crystal; space group; case; method; work function [eV]
SrPtZn; P-62m; (10-10) surface, 18.8 Å film; LDA; 2.6
Nb5W2(100); I4/mmm; 8.0 Å thick film; r²SCAN+SOC; 3.7
rhodium(IV) oxide(110); Pa-3; 5.1 Å thick film; HSE; 6.0
Nb2NiAl3(10-10); P63/mmc; 8.9 Å thick film; GGA-PBEsol; 4.1
Sc2RuCo(110); P4/mmm; 8.8 Å thick film; GGA-PBEsol; 4.1
Zr2Ta3Si4; P21/c; (010) surface, 3.4 Å film; r²SCAN; 4.0
WCr2(10-10); P63/mmc; 12.4 Å thick film; r²SCAN; 4.5
Mn2NiAl3; P4/mmm; (101) surface, 8.0 Å film; HSE; 4.0
Pd2Ni(001); Immm; 12.2 Å thick film; GGA-PBEsol; 4.7
BaPdAg2(11-20); R-3m; 4.6 Å thick film; GGA-PBEsol; 2.8
Hf2IrCo2; -; (100) film, about 10 Å thick (on the ordered crystal's own axes), with Ni for the outermost Co; HSEsol; 3.6
Zr3NbAl2C2(11-20); P3m1; 8.1 Å thick film; EV93; 2.7